Computed values

DFT-HSE06 gives a Ge substitutional on N in hexagonal gallium(III) nitride (spin magnetic moments of 0 and 1 μB in charge states +5 and +4, respectively, metastable in charge state +4) (remark: it has rearranged away from the named sites; the same atoms are lower as another defect; one charge is never the lowest (negative U); an unsure charge correction) a mass-weighted displacement ΔQ between charge states +5 and +4 of 4.92 amu^½ Å and a maximum atomic displacement between charge states +5 and +4 of 0.40 angstrom. r²SCAN+rVV10 predicts that Ta_2 on clean monoclinic HfO<sub>2</sub>(-111) (remark: this method missed its lab check; reactions weren't searched for, so a lower one may exist) has an energy of a surface-bond-breaking form relative to the ground-state intact form of -0.41 eV. r²SCAN+rVV10//rev-vdW-DF2 predicts that Ta(CH<sub>3</sub>)<sub>3</sub>Cl<sub>2</sub>* → Ta(CH<sub>3</sub>)<sub>2</sub>Cl<sub>2</sub>* + CH<sub>3</sub>* on the N-terminated ε-TaN(10-11) surface (remark: this method puts whole depositions too far uphill) has a reaction energy with each species adsorbed separately of -1.20 eV. rev-vdW-DF2 gives AlClI<sub>2</sub>* dissociation to AlI<sub>2</sub>* + Cl* on the NiAl(110) surface exposing both Al and Ni (remark: this method missed its lab check; a pose with a barely broken bond is lower) a forward activation barrier from the adsorbed reactant of 0.42 eV. DFT-r2SCAN gives an O atom (bonded to 4 In; 3.42 Å from the defect) at interstitial H (charge -1; as a hydroxyl; nearest metals Zn at 2.7 Å, In at 2.7 Å, In at 2.8 Å, Zn at 2.8 Å and In at 3.0 Å) in amorphous InZnO_x (In/Zn = 1/1) (remark: not checked against measurements; a learned potential made the glass; it may ionize in a larger cell; metals trap two of the electrons, and in HSE06 such forms are almost never as stable as charge +1; includes a lasting rearrangement of the glass; without the cell's charged background, about 0.2 eV higher per unit of positive charge; with the core hole its sign may differ) an initial-state O 1s core-level binding energy shift relative to the O average in the defect-free film of 0.22 eV and an initial-state ΔBE(O 1s) vs. the same atom without the defect of 0.00 eV. LAK on r²SCAN geometries gives an O atom (bonded to 2 Ga and 1 Zn; 2.75 Å from the defect) at interstitial H (charge -1; as H on metal; nearest metals Ga at 1.6 Å, Zn at 2.1 Å, Ga at 2.6 Å, Zn at 2.7 Å and Ga at 3.1 Å) in amorphous In-Ga-Zn-O (In:Ga:Zn = 1:1:2) (remark: such values missed their lab check; a learned potential made the glass; usually not the lowest form at this charge) a ¹⁷O quadrupolar coupling constant C_Q of 4.81 MHz. harmonic transition-state theory on optB88-vdW//rev-vdW-DF2 predicts that the reaction Ir(CH<sub>2</sub>CHCH<sub>2</sub>)(CO)<sub>3</sub>* + O* → Ir(CO)<sub>3</sub>* + CH<sub>2</sub>CH(CH<sub>2</sub>)O* on the Ir(111) surface (remark: the same calculation in rev-vdW-DF2 missed its lab check on barriers; the saddle is only one stage's, and another may be higher; the barrier may be far too high, as the path may not begin at the reactant's lowest pose; DFT didn't follow the whole path) has a log10 k<sub>b</sub> (s⁻¹ per site, unit coverages) at 300 °C of -11.0. a collision-limit estimate on r²SCAN-D4//PBE0-D3(BJ) gives the gas-phase reaction [Sr(NEt2)2]2 → 2 Sr(NEt2)2 (remark: not checked against measurements) a log10 of an upper bound on the high-pressure rate constant in s⁻¹ at 200 °C of -1.8, a log10 of an upper bound on the high-pressure rate constant in s⁻¹ at 300 °C of 2.4 and a log10 of an upper bound on the high-pressure rate constant in s⁻¹ at 400 °C of 5.2. RPBE//r²SCAN+rVV10 gives the reaction Ga* + 3 F* + Sn(acac)2(g) → Ga vacancy + GaF2(acac)(g) + SnF(acac)(g) at a top Ga atom (originally bonded to 5 F) on amorphous-state GaF<sub>3</sub> (surface unit cell of 1.39 nm²) (remark: r2SCAN+rVV10 missed its lab check on which materials etch; one site of one small amorphous model) a ΔE<sub>overall</sub> per atom removed of 0.39 eV. RPBE//rev-vdW-DF2 predicts that Ti(CH3CH(CH3)O)(CH3C(CH3)O) adsorbed on Si/Ti-terminated Ti5Si3(0001) (remark: the same calculation in rev-vdW-DF2 missed its lab check; its magnetic state may differ from rev-vdW-DF2's; the program warned about an electronic state) has a formation energy referenced to solid Ti and gas-phase CH<sub>4</sub>, H<sub>2</sub>O and H<sub>2</sub> of 2.77 eV. DFT-HSE06 gives a Ge interstitial defect in theta-aluminum oxide (in the most stable geometry along its diffusion pathway) (remark: not checked against measurements) a relaxation volume in charge state 0 of 21.5 Å³. DFT-r2SCAN predicts that an O atom (bonded to 2 In and 2 Zn; 3.51 Å from the defect) at an O vacancy (charge 0; the missing O was bonded to 1 In, 1 Ga and 1 Zn; nearest metals Ga at 1.6 Å, Zn at 1.8 Å, In at 2.0 Å, Zn at 3.4 Å and Ga at 3.5 Å) in amorphous In-Ga-Zn-O (In:Ga:Zn = 1:2:1) (remark: such values missed their lab check; a learned potential made the glass) has a ¹⁷O quadrupolar coupling constant C_Q of -1.68 MHz and an EFG asymmetry parameter η of 0.69. RPBE//r²SCAN+rVV10 predicts that the reaction SiCl2* → SiCl* + Cl* (decomposition of an adsorbed fragment; the group's Cl moves to a surface Ge atom that is bonded to its site) bridging neighbouring atoms of two dimers in one row (Si and Si) on otherwise clean Si<sub>0.5</sub>Ge<sub>0.5</sub>(001)-(2×1) coherently strained to Si (−2.0% strain) (surface cell area 2.36 nm²) (remark: r2SCAN+rVV10 missed its lab check on barriers; one random arrangement of the alloy; the reference surface relaxed to a lower form) has an activation barrier of 0.65 eV and a reverse activation energy of 0.32 eV. r²SCAN+rVV10 predicts that the reaction O-Ta(NMe2)4* + H2O → O-Ta(NMe2)3(OH)* + HNMe2 (co-reactant's ligand exchange; following O-H* + Ta(NMe2)5 → O-Ta(NMe2)4* + HNMe2; the grafted Ta is bonded to two O of the surface) on OH-covered a-InGaZnO<sub>4</sub> with 6.9 OH nm⁻² (surface cell area 1.16 nm²) (remark: this method missed its lab check on barriers; a higher saddle may lie on the way; a lower path may exist; one patch of a glass that a learned potential made; the barrier may be largely the molecule's release from another site) has an activation energy from the adsorbed state of 1.36 eV, a TS energy vs. separated reactants of 0.45 eV and a reverse barrier from the adsorbed products of 1.38 eV. DFT-r2SCAN predicts that an O atom (bonded to 1 In and 2 Ga at 1.82 to 2.20 Å) in amorphous In-Ga-Zn-O (In:Ga:Zn = 3:1:2) (quenched, defect-free, sample ID 7) (remark: such values missed their lab check; a learned potential made the glass) has a ¹⁷O quadrupolar coupling constant C_Q of 4.95 MHz and an EFG asymmetry parameter η of 0.81. ωB97M-V//ωB97X-D3(BJ) predicts that the gas-phase dissociation InH2(SMe)⁺ → InH2⁺ + SMe (remark: not checked against measurements) has a 0 K dissociation energy of 1.29 eV. scalar-relativistic Hartree-Fock predicts that an isolated pair of neutral Sc and As atoms (lowest electronic state found, head-on collision, by centre-of-mass energy) (remark: not checked against measurements) has a distance of closest approach at 1000 eV of 0.534 angstrom and a distance of closest approach at 3000 eV of 0.3685 angstrom. CCSD(T)//ωB97X-D3(BJ) gives dissociative electron attachment to gas-phase SbOBr yielding O⁻ and SbBr (remark: not checked against measurements) a thermodynamic threshold energy at 0 K of 3.09 eV. one-shot HSE06 on r²SCAN+rVV10 orbitals and geometries gives a free-standing (001) slab of monoclinic (P21/c) ZrO<sub>2</sub> with 6 cation layers (NH<sub>3</sub> uptake: 2 per 27 Å² per face) (remark: not checked against measurements) a surface energy (mean of both faces, relative to the crystal and free NH3 at 0 K) of 0.5 J/m2, an excess energy over the bulk monoclinic (P21/c) polymorph and free NH<sub>3</sub> molecules at 0 K of 137.4 meV per cation and a ΔE per adsorbed NH<sub>3</sub> with respect to the clean film (negative when adsorption is favored) of -0.824 eV. LAK on r²SCAN geometries predicts that an In atom (with a share of the trapped electrons; neighbours O at 2.10, 2.12, 2.21, 2.30 and 2.40 Å; nearest metal In at 2.80 Å; 2.69 Å from the defect) at interstitial H (charge -1; as a hydroxyl; nearest metals In at 2.7 Å, In at 2.7 Å, In at 2.7 Å, In at 2.8 Å and In at 2.9 Å) in amorphous InGaO_x (In/Ga = 3/1) (remark: such values missed their lab check, which had only other elements; a learned potential made the glass; it may ionize in a larger cell; metals trap two of the electrons, and in HSE06 such forms are almost never as stable as charge +1; the sign means little, as η is near 1) has a ¹¹⁵In quadrupolar coupling constant C_Q of 241 MHz and an EFG asymmetry parameter η of 0.93. ωB97M-V//ωB97X-D3(BJ) gives the gas-phase dissociation triaz⁻ → (CH3)2CHNN + NiPr⁻ (parent molecule: the neutral radical of the 1,3-diisopropyltriazenido ligand) (remark: not checked against measurements) a 0 K dissociation energy of 3.29 eV. rev-vdW-DF2 predicts that surface-bound SiICH<sub>3</sub> on silicon-terminated Mo<sub>3</sub>Si(110) has a net adsorbate charge (Bader partitioning of the electron density) of -0.11 e, a change in work function due to adsorption of one adsorbate per 1.35 nm² of -0.24 eV and an upper end of the adsorbate's harmonic vibrational spectrum of 3038 1/cm. a collision-limit estimate on ωB97M(2)//PBE0-D3(BJ) predicts that the gas-phase reaction TaCl4(OEt) → TaCl3(OEt) + Cl (remark: not checked against measurements) has a log10 of an upper bound on the high-pressure rate constant in s⁻¹ at 200 °C of -24.9, a log10 of an upper bound on the high-pressure rate constant in s⁻¹ at 300 °C of -17.6 and a log10 of an upper bound on the high-pressure rate constant in s⁻¹ at 400 °C of -12.5. HISS predicts that a Ga dangling bond (backed by three N) with added F near the interface of SiO2 on the polar faces of Al0.25Ga0.75N (site in Al<sub>0.25</sub>Ga<sub>0.75</sub>N, distance to interface 1 = 0.5 Å, Al<sub>0.25</sub>Ga<sub>0.75</sub>N(0001) metal face next to SiO<sub>2</sub>) (remark: one site in one model; one charge is only metastable; a lower structure may be missing; the passivant doesn't stay bonded at the defect; the defect moves or rebonds away from this site; the same calculation in HSE06 missed its lab check) has an ε(-1/-2) − E<sub>VBM</sub>, Al<sub>0.25</sub>Ga<sub>0.75</sub>N of 4.84 eV.